Crystal & Symmetry & Method & Remark & Bulk modulus [GPa] \\
\hline
Ta$_{2}$WMo$_{2}$C$_{5}$ & P3m1 & PET-OMat-S (machine-learned potential) & - & 321 \\
Ga$_{3}$AlSbP$_{3}$ & Pm & MACE-MPA-0 (machine-learned potential) & - & 73 \\
Nb$_{5}$Pt & Cmmm & DFT (r2SCAN) & - & 199 \\
Cr5FeIr2N2 & I4/mmm & DFT-PBEsol & - & 280 \\
Ag2Mg2In2TeSe5 & P1 & DFT-PBEsol & - & 49 \\
ScCuRhSi$_{2}$ & I$\bar{4}$m2 & hybrid DFT (HSE06) & - & 151 \\
MnMoAl & P4/nmm & MACE-MPA-0 (machine-learned potential) & - & 138 \\
SrInCuS$_{3}$ & Cmcm & PET-OMAD-S (machine-learned potential) & - & 56 \\
TiPtSSe3 & Pm & BEEF-vdW & - & 21 \\
Sc$_{2}$Ru$_{4}$BCSi$_{2}$ & Amm2 & DFT-PBEsol & - & 212 \\
Zr$_{2}$Ta$_{3}$Nb$_{3}$O$_{12}$ & P1 & SevenNet-0 (machine-learned potential) & - & 115 \\
PbCdSSe & P3m1 & DFT-PBEsol & - & 49 \\
Ga$_{3}$InN$_{3}$As & P3m1 & MACE-MPA-0 (machine-learned potential) & doubtful: the cell is unstable against strain in DFT & 40 \\
Cs$_{4}$SiGeS$_{6}$ & Cm & PET-MAD-S 1.6 (machine-learned potential) & - & 16 \\
Ti$_{3}$MoAl$_{2}$ & P$\bar{3}$m1 & PET-MAD-S 1.6 (machine-learned potential) & - & 131 \\
ZnPdCuSn & I$\bar{4}$m2 & DFT-PBEsol & - & 129 \\